[r2SCAN meta-GGA] an extra Mn atom in amorphous SiO2, charge +2, mean over cells' lowest sites (remark: this method missed its lab check; a learned potential made the glass): nearest-neighbor distance of Mn = 2.08 Å